CB electrons in 10H-zinc sulfide was studied in HSE06 + SOC, where its S at carrier concentration 1e+18 cm⁻³ and T = 900 K equals -432 μV/K, its S at carrier concentration 1e+19 cm⁻³ and T = 900 K equals -240 μV/K and its S at carrier concentration 1e+20 cm⁻³ and T = 900 K equals -87 μV/K. Electrons in SrSn4Te5 (Immm) was studied in r²SCAN + SOC (remark: The undoped crystal's own electrons and holes change the coefficient by 10 μV/K or more up to 10¹⁸ per cm³ at 600 K and up to 10¹⁹ at 900 K, and the second set's often at heavier doping and lower temperature too. Those values hang on the gap, and on giving electrons and holes the same relaxation time. r2SCAN usually makes a gap too narrow. HSE06 gives these bands a gap of 0.48 eV), where its S at carrier concentration 1e+18 cm⁻³ and T = 900 K equals -49 μV/K. CB electrons in K2AgVS4 (Fddd) was studied in HSE06 + SOC, where its S at carrier concentration 1e+18 cm⁻³ and T = 900 K equals -812 μV/K, its S at carrier concentration 1e+19 cm⁻³ and T = 900 K equals -614 μV/K, its S at carrier concentration 1e+20 cm⁻³ and T = 900 K equals -416 μV/K and its S at carrier concentration 1e+21 cm⁻³ and T = 900 K equals -217 μV/K. Within HSE06 + SOC, valence-band holes in LuBiO3 (R3c) is found to have a S at carrier concentration 1e+18 cm⁻³ and T = 900 K of 856 μV/K, a S at carrier concentration 1e+19 cm⁻³ and T = 900 K of 658 μV/K, a S at carrier concentration 1e+20 cm⁻³ and T = 900 K of 459 μV/K and a S at carrier concentration 1e+21 cm⁻³ and T = 900 K of 260 μV/K. Holes in YbPo (Fm-3m) was studied in HSE06 + SOC, where its S at carrier concentration 1e+18 cm⁻³ and T = 900 K equals -51 μV/K, its S at carrier concentration 1e+20 cm⁻³ and T = 900 K equals 154 μV/K and its S at carrier concentration 1e+21 cm⁻³ and T = 900 K equals 52 μV/K. Within HSE06 + SOC, valence-band holes in Rb2TiF6 (rubidium hexafluorotitanate) (P6_3mc) (remark: The holes are so heavy that they may hop rather than move in bands, which the calculation assumes) is found to have a S at carrier concentration 1e+18 cm⁻³ and T = 900 K of 940 μV/K, a S at carrier concentration 1e+19 cm⁻³ and T = 900 K of 741 μV/K, a S at carrier concentration 1e+20 cm⁻³ and T = 900 K of 543 μV/K and a S at carrier concentration 1e+21 cm⁻³ and T = 900 K of 344 μV/K. Valence-band holes in Rb2C2O4 (rubidium oxalate) (Pbam) was studied in HSE06 + SOC (remark: The holes are so heavy that they may hop rather than move in bands, which the calculation assumes), where its S at carrier concentration 1e+18 cm⁻³ and T = 900 K equals 832 μV/K, its S at carrier concentration 1e+19 cm⁻³ and T = 900 K equals 633 μV/K, its S at carrier concentration 1e+20 cm⁻³ and T = 900 K equals 434 μV/K and its S at carrier concentration 1e+21 cm⁻³ and T = 900 K equals 234 μV/K. Valence-band holes in rucklidgeite (PbBi2Te4) was studied in HSE06 + SOC, where its S at carrier concentration 1e+21 cm⁻³ and T = 900 K equals 117 μV/K. CB electrons in Cu2BeSiS4 (I-42m) was studied in HSE06 + SOC, where its S at carrier concentration 1e+18 cm⁻³ and T = 900 K equals -755 μV/K, its S at carrier concentration 1e+19 cm⁻³ and T = 900 K equals -557 μV/K, its S at carrier concentration 1e+20 cm⁻³ and T = 900 K equals -362 μV/K and its S at carrier concentration 1e+21 cm⁻³ and T = 900 K equals -187 μV/K. Holes in Bi4Te3Se3 (R3m) was studied in r²SCAN + SOC (remark: The undoped crystal's own electrons and holes change the coefficient by 10 μV/K or more up to 10¹⁹ per cm³ at 300 K, up to 10²⁰ at 600 K and up to 10²⁰ at 900 K, and the second set's often at heavier doping and lower temperature too. Those values hang on the gap, and on giving electrons and holes the same relaxation time. r2SCAN usually makes a gap too narrow. HSE06 gives these bands a gap of 0.17 eV), where its S at carrier concentration 1e+18 cm⁻³ and T = 900 K equals 1 μV/K and its S at carrier concentration 1e+19 cm⁻³ and T = 900 K equals 25 μV/K. Valence-band holes in ordered WSe1.5S0.5 (P-6m2) was studied in r²SCAN + SOC (remark: The undoped crystal's own electrons and holes change the coefficient by 10 μV/K or more up to 10¹⁸ per cm³ at 600 K and up to 10¹⁹ at 900 K, and the second set's often at heavier doping and lower temperature too. Those values, of which some even have their sign reversed, hang on the gap, and on giving electrons and holes the same relaxation time. r2SCAN usually makes a gap too narrow. HSE06 gives these bands a gap of 0.77 eV), where its S at carrier concentration 1e+18 cm⁻³ and T = 900 K equals -17 μV/K. Valence-band holes in InTe2Se (P2_1/m) was studied in r²SCAN + SOC (remark: The undoped crystal's own electrons and holes change the coefficient by 10 μV/K or more up to 10²¹ per cm³ at 300 K, up to 10²¹ at 600 K and up to 10²¹ at 900 K, and the second set's often at heavier doping and lower temperature too. Those values, of which some even have their sign reversed, hang on the overlap, and on giving electrons and holes the same relaxation time. r2SCAN can close a real gap), where its S at carrier concentration 1e+18 cm⁻³ and T = 900 K equals -1 μV/K and its S at carrier concentration 1e+19 cm⁻³ and T = 900 K equals -1 μV/K. Valence-band holes in FePS (P2_1/c) was studied in HSE06 + SOC, where its S at carrier concentration 1e+18 cm⁻³ and T = 900 K equals 681 μV/K, its S at carrier concentration 1e+19 cm⁻³ and T = 900 K equals 513 μV/K, its S at carrier concentration 1e+20 cm⁻³ and T = 900 K equals 321 μV/K and its S at carrier concentration 1e+21 cm⁻³ and T = 900 K equals 162 μV/K. CB electrons in BiTeSe3 (P2_1/m) was studied in r²SCAN + SOC (remark: The undoped crystal's own electrons and holes change the coefficient by 10 μV/K or more up to 10²¹ per cm³ at 300 K, up to 10²¹ at 600 K and up to 10²¹ at 900 K, and the second set's often at heavier doping and lower temperature too. Those values hang on the overlap, and on giving electrons and holes the same relaxation time. r2SCAN can close a real gap. HSE06 gives these bands no gap), where its S at carrier concentration 1e+18 cm⁻³ and T = 900 K equals -4 μV/K, its S at carrier concentration 1e+19 cm⁻³ and T = 900 K equals -4 μV/K, its S at carrier concentration 1e+20 cm⁻³ and T = 900 K equals -4 μV/K and its S at carrier concentration 1e+21 cm⁻³ and T = 900 K equals -3 μV/K. Within r²SCAN + SOC, CB electrons in Zn4In2O7 (P6_3/mmc) is found to have a S at carrier concentration 1e+20 cm⁻³ and T = 900 K of -88 μV/K. Valence-band holes in Hg2GeSiAs4 (I-4) was studied in HSE06 + SOC, where its S at carrier concentration 1e+18 cm⁻³ and T = 900 K equals -58 μV/K, its S at carrier concentration 1e+19 cm⁻³ and T = 900 K equals 184 μV/K, its S at carrier concentration 1e+20 cm⁻³ and T = 900 K equals 218 μV/K and its S at carrier concentration 1e+21 cm⁻³ and T = 900 K equals 101 μV/K. Within HSE06 + SOC, valence-band holes in BiScS3 (R3c) is found to have a S at carrier concentration 1e+18 cm⁻³ and T = 900 K of 724 μV/K, a S at carrier concentration 1e+19 cm⁻³ and T = 900 K of 526 μV/K, a S at carrier concentration 1e+20 cm⁻³ and T = 900 K of 329 μV/K and a S at carrier concentration 1e+21 cm⁻³ and T = 900 K of 145 μV/K. Within r²SCAN + SOC, holes in SrIn2N2 (P63/mmc) (remark: The undoped crystal's own electrons and holes change the coefficient by 10 μV/K or more up to 10¹⁹ per cm³ at 900 K, and the second set's often at heavier doping and lower temperature too. Those values hang on the gap, and on giving electrons and holes the same relaxation time. r2SCAN usually makes a gap too narrow. HSE06 gives these bands a gap of 1.12 eV) is found to have a S at carrier concentration 1e+18 cm⁻³ and T = 900 K of 103 μV/K and a S at carrier concentration 1e+21 cm⁻³ and T = 900 K of 106 μV/K. CB electrons in ordered Zr0.5Ti0.5O2 (P1) was studied in r²SCAN + SOC (remark: The electrons are so heavy that they may hop rather than move in bands, which the calculation assumes), where its S at carrier concentration 1e+18 cm⁻³ and T = 900 K equals -810 μV/K and its S at carrier concentration 1e+20 cm⁻³ and T = 900 K equals -413 μV/K. Valence-band holes in BaBi2O6 (Fddd) was studied in HSE06 + SOC, where its S at carrier concentration 1e+18 cm⁻³ and T = 900 K equals 827 μV/K, its S at carrier concentration 1e+19 cm⁻³ and T = 900 K equals 628 μV/K, its S at carrier concentration 1e+20 cm⁻³ and T = 900 K equals 431 μV/K and its S at carrier concentration 1e+21 cm⁻³ and T = 900 K equals 244 μV/K. Valence-band holes in Nb4AlC3 (P6_3/mmc) was studied in HSE06 + SOC, where its S at carrier concentration 1e+18 cm⁻³ and T = 900 K equals -38 μV/K, its S at carrier concentration 1e+19 cm⁻³ and T = 900 K equals -38 μV/K, its S at carrier concentration 1e+20 cm⁻³ and T = 900 K equals -37 μV/K and its S at carrier concentration 1e+21 cm⁻³ and T = 900 K equals -36 μV/K. Within r²SCAN + SOC, CB electrons in HP-potassium triborate is found to have a S at carrier concentration 1e+21 cm⁻³ and T = 900 K of -55 μV/K. Within r²SCAN + SOC, valence-band holes in PbBi4Te7 (P-3m1) (remark: The undoped crystal's own electrons and holes change the coefficient by 10 μV/K or more up to 10¹⁹ per cm³ at 300 K, up to 10²⁰ at 600 K and up to 10²⁰ at 900 K, and the second set's often at heavier doping and lower temperature too. Those values hang on the gap, and on giving electrons and holes the same relaxation time. r2SCAN usually makes a gap too narrow. HSE06 gives these bands a gap of 0.07 eV) is found to have a S at carrier concentration 1e+18 cm⁻³ and T = 900 K of 8 μV/K and a S at carrier concentration 1e+19 cm⁻³ and T = 900 K of 27 μV/K. Valence-band holes in CuTaS3 (Pnma) was studied in r²SCAN + SOC (remark: The undoped crystal's own electrons and holes change the coefficient by 10 μV/K or more up to 10¹⁹ per cm³ at 600 K and up to 10²⁰ at 900 K, and the second set's often at heavier doping and lower temperature too. Those values, of which some even have their sign reversed, hang on the gap, and on giving electrons and holes the same relaxation time. r2SCAN usually makes a gap too narrow), where its S at carrier concentration 1e+18 cm⁻³ and T = 900 K equals -11 μV/K. Holes in InGaF6 (R-3) was studied in HSE06 + SOC (remark: The holes are so heavy that they may hop rather than move in bands, which the calculation assumes), where its S at carrier concentration 1e+18 cm⁻³ and T = 900 K equals 921 μV/K, its S at carrier concentration 1e+19 cm⁻³ and T = 900 K equals 722 μV/K, its S at carrier concentration 1e+20 cm⁻³ and T = 900 K equals 524 μV/K and its S at carrier concentration 1e+21 cm⁻³ and T = 900 K equals 326 μV/K. Within r²SCAN + SOC, valence-band holes in Pt3In2 (P6_3/mmc) (remark: The undoped crystal's own electrons and holes change the coefficient by 10 μV/K or more up to 10²¹ per cm³ at 300 K, up to 10²¹ at 600 K and up to 10²¹ at 900 K, and the second set's often at heavier doping and lower temperature too. Those values, of which some even have their sign reversed, hang on the overlap, and on giving electrons and holes the same relaxation time) is found to have a S at carrier concentration 1e+20 cm⁻³ and T = 900 K of -5 μV/K. Valence-band holes in Cu2O (cuprous oxide) (P2_1/m) was studied in HSE06 + SOC, where its S at carrier concentration 1e+18 cm⁻³ and T = 900 K equals -118 μV/K, its S at carrier concentration 1e+19 cm⁻³ and T = 900 K equals 221 μV/K, its S at carrier concentration 1e+20 cm⁻³ and T = 900 K equals 215 μV/K and its S at carrier concentration 1e+21 cm⁻³ and T = 900 K equals 102 μV/K. Within HSE06 + SOC, electrons in SrTiO3 (P21/m) (remark: The electrons are so heavy that they may hop rather than move in bands, which the calculation assumes) is found to have a S at carrier concentration 1e+18 cm⁻³ and T = 900 K of -874 μV/K, a S at carrier concentration 1e+19 cm⁻³ and T = 900 K of -676 μV/K, a S at carrier concentration 1e+20 cm⁻³ and T = 900 K of -478 μV/K and a S at carrier concentration 1e+21 cm⁻³ and T = 900 K of -283 μV/K. Valence-band holes in scrutinyite (lead dioxide) was studied in HSE06 + SOC, where its S at carrier concentration 1e+18 cm⁻³ and T = 900 K equals -125 μV/K, its S at carrier concentration 1e+19 cm⁻³ and T = 900 K equals -120 μV/K, its S at carrier concentration 1e+20 cm⁻³ and T = 900 K equals 98 μV/K and its S at carrier concentration 1e+21 cm⁻³ and T = 900 K equals 244 μV/K. Within HSE06 + SOC, valence-band holes in CuIn2AsS2 (I-4m2) is found to have a S at carrier concentration 1e+18 cm⁻³ and T = 900 K of -63 μV/K, a S at carrier concentration 1e+19 cm⁻³ and T = 900 K of 495 μV/K, a S at carrier concentration 1e+20 cm⁻³ and T = 900 K of 339 μV/K and a S at carrier concentration 1e+21 cm⁻³ and T = 900 K of 157 μV/K. Valence-band holes in MgS (magnesium sulfide) (P6_3mc) was studied in r²SCAN + SOC, where its S at carrier concentration 1e+18 cm⁻³ and T = 900 K equals 841 μV/K, its S at carrier concentration 1e+19 cm⁻³ and T = 900 K equals 642 μV/K, its S at carrier concentration 1e+20 cm⁻³ and T = 900 K equals 445 μV/K and its S at carrier concentration 1e+21 cm⁻³ and T = 900 K equals 255 μV/K. CB electrons in Ge2Sb2Se5 (P-3m1) was studied in HSE06 + SOC, where its S at carrier concentration 1e+21 cm⁻³ and T = 900 K equals -105 μV/K.